Simulation summary

According to r2SCAN, an O atom (bonded to 3 In and 1 Ga; to 2 In and 1 Ga without the defect; 2.65 Å from the defect) at an O vacancy holding one H (charge -1; as H on metal; the missing O was bonded to 1 In and 2 Ga; nearest metals In at 1.7 Å, Ga at 1.9 Å, Ga at 2.4 Å, In at 3.2 Å and Ga at 3.4 Å) in amorphous InGaO_x (In/Ga = 2/1) (remark: such values missed their lab check; a learned potential made the glass; it may ionize in a larger cell; metals trap two of the electrons, and in HSE06 such forms are almost never as stable as charge +1) has a ¹⁷O NMR quadrupolar coupling parameter C_Q of 2.81 MHz and an asymmetry parameter η of the electric field gradient tensor of 0.52.
At the LAK on r2SCAN geometries level, an O atom (bonded to 1 In and 3 Zn at 1.91 to 2.38 Å) in amorphous In-Zn oxide (In:Zn = 1:2) (defect-free, quenched sample 4) (remark: such values missed their lab check; a learned potential made the glass; the sign means little, as η is near 1) shows a ¹⁷O NMR quadrupolar coupling parameter C_Q of 2.38 MHz.
According to HSE06 on r2SCAN geometries, an O atom (bonded to 2 In, 1 Ga and 1 Zn; 3.30 Å from the defect) at interstitial H (charge -1; as H on metal; nearest metals In at 1.8 Å, In at 2.2 Å, In at 2.8 Å, Ga at 3.6 Å and In at 3.6 Å) in amorphous oxide with a metal composition of In:Ga:Zn = 3:1:1 (remark: such values missed their lab check; a learned potential made the glass; the structure isn't a minimum in HSE06; usually not the lowest form at this charge; includes a lasting rearrangement of the glass) has a ¹⁷O NMR quadrupolar coupling parameter C_Q of 2.06 MHz.
At the HSE06 on r2SCAN geometries level, an O atom (bonded to 3 In; 3.37 Å from the defect) at interstitial H (charge +1; as a hydroxyl; nearest metals In at 2.6 Å, In at 2.7 Å, In at 2.8 Å, In at 2.9 Å and In at 3.1 Å) in amorphous InZnO_x (In/Zn = 5/1) (remark: such values missed their lab check; a learned potential made the glass) shows a ¹⁷O NMR quadrupolar coupling parameter C_Q of 5.00 MHz.
According to LAK on r2SCAN geometries, an O atom (bonded to 1 In, 1 Ga and 2 Zn at 1.89 to 2.18 Å) in amorphous In-Ga-Zn oxide (In:Ga:Zn = 2:1:3) (defect-free, quenched sample 4) (remark: such values missed their lab check; a learned potential made the glass) has a ¹⁷O NMR quadrupolar coupling parameter C_Q of -2.73 MHz.
At the r2SCAN level, an O atom (bonded to 1 In and 2 Ga; 3.91 Å from the defect) at an O vacancy (charge +2; the missing O was bonded to 2 In and 1 Ga; nearest metals Ga at 2.0 Å, In at 2.1 Å, In at 2.5 Å, In at 3.0 Å and In at 3.2 Å) in amorphous InGaO_x (In/Ga = 1/2) (remark: such values missed their lab check; a learned potential made the glass) shows a ¹⁷O NMR quadrupolar coupling parameter C_Q of 3.92 MHz and an asymmetry parameter η of the electric field gradient tensor of 0.49.
At the HSE06 on r2SCAN geometries level, an O atom (bonded to 1 In, 1 Ga and 1 Zn; 3.71 Å from the defect) at an O vacancy holding one H (charge -1; as H on metal; the missing O was bonded to 1 In, 1 Ga and 1 Zn; nearest metals Ga at 1.7 Å, In at 2.0 Å, Zn at 2.2 Å, Ga at 3.2 Å and Ga at 3.7 Å) in amorphous oxide with a metal composition of In:Ga:Zn = 1:4:1 (remark: such values missed their lab check; a learned potential made the glass; metals trap two of the electrons, and in HSE06 such forms are almost never as stable as charge +1) shows a ¹⁷O NMR quadrupolar coupling parameter C_Q of 4.80 MHz.
According to r2SCAN, an O atom (bonded to 3 In and 1 Zn; to 2 In and 1 Zn without the defect; 2.72 Å from the defect) at an O vacancy (charge +2; the missing O was bonded to 3 In; nearest metals In at 2.3 Å, In at 2.4 Å, In at 2.5 Å, Zn at 3.2 Å and In at 3.4 Å) in amorphous oxide with a metal composition of In:Ga:Zn = 2:1:2 (remark: such values missed their lab check; a learned potential made the glass; includes a lasting rearrangement of the glass) has a ¹⁷O NMR quadrupolar coupling parameter C_Q of 3.06 MHz and an asymmetry parameter η of the electric field gradient tensor of 0.57.
At the LAK on r2SCAN geometries level, an O atom (bonded to 2 In, 1 Ga and 1 Zn; 3.55 Å from the defect) at an O vacancy with one H 2.2 Å away (charge -1; as H on metal; the missing O was bonded to 2 In and 2 Ga; the metals nearest to the vacant site are In at 1.5 Å, Zn at 1.7 Å, In at 2.3 Å, Ga at 2.8 Å and Ga at 3.7 Å) in amorphous oxide with a metal composition of In:Ga:Zn = 4:2:3 (remark: such values missed their lab check; a learned potential made the glass; metals trap two of the electrons, and in HSE06 such forms are almost never as stable as charge +1) shows a ¹⁷O NMR quadrupolar coupling parameter C_Q of 2.09 MHz.
At the r2SCAN with semicore states level, an O atom (bonded to 1 In and 2 Ga at 1.81 to 2.13 Å) in amorphous oxide with a metal composition of In:Ga:Zn = 1:2:1 (defect-free, melt-quenched sample 5) (remark: such values missed their lab check; a learned potential made the glass) shows a ¹⁷O NMR quadrupolar coupling parameter C_Q of 4.25 MHz.
At the HSE06 on r2SCAN geometries level, an O atom (bonded to 2 Ga and 1 Zn; to 2 Ga and 2 Zn without the defect; 3.93 Å from the defect) at interstitial H (charge -1; as H on metal; nearest metals Ga at 1.6 Å, Zn at 1.8 Å, Ga at 3.1 Å, In at 3.2 Å and Ga at 3.3 Å) in amorphous oxide with a metal composition of In:Ga:Zn = 1:3:2 (remark: such values missed their lab check; a learned potential made the glass; usually not the lowest form at this charge) shows a ¹⁷O NMR quadrupolar coupling parameter C_Q of 4.73 MHz.
According to r2SCAN, an O atom (bonded to 4 Zn; 3.39 Å from the defect) at an O vacancy (charge 0; the missing O was bonded to 4 Zn; nearest metals Zn at 1.6 Å, Zn at 1.8 Å, Zn at 1.9 Å, Zn at 2.1 Å and Zn at 3.5 Å) in amorphous InZnO_x (In/Zn = 1/3) (remark: such values missed their lab check; a learned potential made the glass) has a ¹⁷O NMR quadrupolar coupling parameter C_Q of -1.16 MHz and an asymmetry parameter η of the electric field gradient tensor of 0.77.
According to r2SCAN, an O atom (bonded to 3 In and 1 Zn; to 4 In without the defect; 3.77 Å from the defect) at an O vacancy (charge +2; the missing O was bonded to 3 In and 1 Ga; nearest metals In at 2.4 Å, In at 2.4 Å, In at 2.5 Å, Ga at 2.6 Å and Ga at 2.6 Å) in amorphous oxide with a metal composition of In:Ga:Zn = 2:3:1 (remark: such values missed their lab check; a learned potential made the glass; includes a lasting rearrangement of the glass) has a ¹⁷O NMR quadrupolar coupling parameter C_Q of 3.31 MHz and an asymmetry parameter η of the electric field gradient tensor of 0.41.
According to r2SCAN, an O atom (bonded to 2 In and 1 Ga; 2.29 Å from the defect) at an O vacancy holding two H (charge 0; as two H on metals; the missing O was bonded to 3 In and 1 Ga; nearest metals In at 1.9 Å, In at 2.1 Å, Ga at 2.4 Å, In at 2.5 Å and In at 3.9 Å) in amorphous In-Ga oxide (In:Ga = 1:1) (remark: such values missed their lab check; a learned potential made the glass) has a ¹⁷O NMR quadrupolar coupling parameter C_Q of 6.16 MHz and an asymmetry parameter η of the electric field gradient tensor of 0.12.
At the r2SCAN level, an O atom (bonded to 1 Ga and 3 Zn; 2.62 Å from the defect) at interstitial H (charge -1; as a hydroxyl; nearest metals Zn at 2.3 Å, Zn at 2.4 Å, Zn at 2.5 Å, Ga at 2.5 Å and Zn at 2.7 Å) in amorphous GaZnO_x (Ga/Zn = 1/5) (remark: such values missed their lab check; a learned potential made the glass; metals trap two of the electrons, and in HSE06 such forms are almost never as stable as charge +1; includes a lasting rearrangement of the glass) shows a ¹⁷O NMR quadrupolar coupling parameter C_Q of -3.23 MHz and an asymmetry parameter η of the electric field gradient tensor of 0.32.
At the LAK on r2SCAN geometries level, an O atom (bonded to 1 Ga and 2 Zn; 3.54 Å from the defect) at interstitial H (charge +1; as a hydroxyl; nearest metals Zn at 2.3 Å, In at 2.4 Å, In at 2.6 Å, In at 2.7 Å and In at 3.5 Å) in amorphous oxide with a metal composition of In:Ga:Zn = 3:2:1 (remark: such values missed their lab check; a learned potential made the glass) shows a ¹⁷O NMR quadrupolar coupling parameter C_Q of -4.30 MHz.
According to HSE06 on r2SCAN geometries, an O atom (bonded to 3 In and 1 Ga; 2.86 Å from the defect) at an O vacancy with one H 4.1 Å away (charge -1; as H on metal; the missing O was bonded to 3 In and 1 Ga; the metals nearest to the vacant site are In at 1.6 Å, In at 1.7 Å, In at 2.5 Å, In at 3.3 Å and In at 3.4 Å) in amorphous In-Ga-Zn oxide (In:Ga:Zn = 4:1:1) (remark: such values missed their lab check; a learned potential made the glass; it may ionize in a larger cell; metals trap two of the electrons, and in HSE06 such forms are almost never as stable as charge +1) has a ¹⁷O NMR quadrupolar coupling parameter C_Q of 2.49 MHz.
According to HSE06 on r2SCAN geometries, an O atom (bonded to 1 In and 2 Ga; 3.69 Å from the defect) at an O vacancy holding two H (charge +2; as one H on metal and a hydroxyl; the missing O was bonded to 3 Ga; nearest metals Ga at 1.9 Å, Ga at 1.9 Å, Ga at 3.1 Å, Ga at 3.8 Å and Ga at 3.9 Å) in amorphous InGaO_x (In/Ga = 1/5) (remark: such values missed their lab check; a learned potential made the glass) has a ¹⁷O NMR quadrupolar coupling parameter C_Q of 6.58 MHz.
At the HSE06 on r2SCAN geometries level, an O atom (bonded to 3 Ga; 2.48 Å from the defect) at interstitial H (charge +1; as a hydroxyl; nearest metals Ga at 2.3 Å, Ga at 2.6 Å, Ga at 2.7 Å, Ga at 2.7 Å and Ga at 2.9 Å) in amorphous Ga2O3 (remark: such values missed their lab check; a learned potential made the glass) shows a ¹⁷O NMR quadrupolar coupling parameter C_Q of 4.76 MHz.
At the HSE06 on r2SCAN geometries level, an O atom (bonded to 2 Ga and 1 Zn; 2.85 Å from the defect) at an O vacancy holding one H (charge -1; as H on metal; the missing O was bonded to 2 Ga and 2 Zn; nearest metals Ga at 1.6 Å, Ga at 2.1 Å, Zn at 2.4 Å, Zn at 3.3 Å and Zn at 3.4 Å) in amorphous Ga-Zn oxide (Ga:Zn = 2:1) (remark: such values missed their lab check; a learned potential made the glass; metals trap two of the electrons; includes a lasting rearrangement of the glass) shows a ¹⁷O NMR quadrupolar coupling parameter C_Q of 5.63 MHz.
According to LAK on r2SCAN geometries, an O atom (bonded to 3 In at 2.04 to 2.12 Å) in amorphous form of In2O3 (defect-free, melt-quenched sample 7) (remark: such values missed their lab check; a learned potential made the glass) has a ¹⁷O NMR quadrupolar coupling parameter C_Q of 5.04 MHz.
At the r2SCAN level, an O atom (bonded to 4 In; 2.84 Å from the defect) at an O vacancy with one H 3.1 Å away (charge -1; as H on metal; the missing O was bonded to 4 In; the metals nearest to the vacant site are In at 1.7 Å, In at 1.9 Å, In at 2.2 Å, In at 3.1 Å and In at 3.7 Å) in amorphous oxide with a metal composition of In:Ga:Zn = 10:1:1 (remark: such values missed their lab check; a learned potential made the glass; it may ionize in a larger cell; metals trap two of the electrons, and in HSE06 such forms are almost never as stable as charge +1) shows a ¹⁷O NMR quadrupolar coupling parameter C_Q of -1.37 MHz and an asymmetry parameter η of the electric field gradient tensor of 0.41.
According to r2SCAN with semicore states, an O atom (bonded to 2 In and 1 Zn at 1.98 to 2.05 Å) in amorphous oxide with a metal composition of In:Ga:Zn = 5:1:3 (defect-free, melt-quenched sample 5) (remark: such values missed their lab check; a learned potential made the glass) has a ¹⁷O NMR quadrupolar coupling parameter C_Q of 5.38 MHz.
At the r2SCAN with semicore states level, an O atom (bonded to 2 In and 2 Zn at 1.94 to 2.24 Å) (the lower in coupling of 2 such) in amorphous In-Zn oxide (In:Zn = 2:1) (defect-free, quenched sample 7) (remark: such values missed their lab check; a learned potential made the glass) shows a ¹⁷O NMR quadrupolar coupling parameter C_Q of -2.35 MHz.
At the HSE06 on r2SCAN geometries level, an O atom (bonded to 3 In; 2.85 Å from the defect) at interstitial H (charge -1; as a hydroxyl; nearest metals In at 2.5 Å, In at 2.6 Å, In at 2.8 Å, In at 3.0 Å and In at 3.3 Å) in amorphous InGaO_x (In/Ga = 3/1) (remark: such values missed their lab check; a learned potential made the glass; it may ionize in a larger cell; metals trap two of the electrons, and in HSE06 such forms are almost never as stable as charge +1) shows a ¹⁷O NMR quadrupolar coupling parameter C_Q of 4.84 MHz.
According to LAK on r2SCAN geometries, an O atom (bonded to 2 Ga and 1 Zn; 2.75 Å from the defect) at an O vacancy holding one H (charge +1; as H on metal; the missing O was bonded to 2 Ga and 1 Zn; nearest metals Zn at 1.9 Å, Ga at 2.0 Å, Ga at 2.4 Å, Zn at 3.2 Å and Ga at 3.3 Å) in amorphous Ga-Zn oxide (Ga:Zn = 1:2) (remark: such values missed their lab check; a learned potential made the glass; the sign means little, as η is near 1) has a ¹⁷O NMR quadrupolar coupling parameter C_Q of -5.28 MHz.
At the r2SCAN level, an O atom (bonded to 3 Ga; 2.74 Å from the defect) at interstitial H (charge -1; as H on metal; nearest metals Ga at 1.7 Å, Ga at 1.9 Å, Ga at 2.7 Å, Ga at 3.3 Å and Ga at 3.4 Å) in amorphous GaZnO_x (Ga/Zn = 5/1) (remark: such values missed their lab check; a learned potential made the glass; usually not the lowest form at this charge) shows a ¹⁷O NMR quadrupolar coupling parameter C_Q of 6.16 MHz and an asymmetry parameter η of the electric field gradient tensor of 0.11.
According to LAK on r2SCAN geometries, an O atom (bonded to 4 Zn at 1.93 to 2.07 Å) in amorphous In-Zn oxide (In:Zn = 1:5) (defect-free, quenched sample 5) (remark: such values missed their lab check; a learned potential made the glass) has a ¹⁷O NMR quadrupolar coupling parameter C_Q of 2.40 MHz.
At the r2SCAN level, an O atom (neighbours Ga at 1.77 Å (which has 4 O), Ga at 1.91 Å (4 O), Zn at 2.07 Å (4 O); 2.45 Å from the defect) at interstitial H (charge -1; as H on metal; nearest metals Zn at 1.7 Å, Ga at 1.7 Å, Zn at 2.5 Å, Zn at 2.9 Å and Zn at 3.1 Å) in amorphous In-Ga-Zn oxide (In:Ga:Zn = 1:3:6) (remark: such values missed their lab check; a learned potential made the glass; usually not the lowest form at this charge; the sign means little, as η is near 1) shows a ¹⁷O NMR quadrupolar coupling parameter C_Q of -4.26 MHz and an asymmetry parameter η of the electric field gradient tensor of 0.93.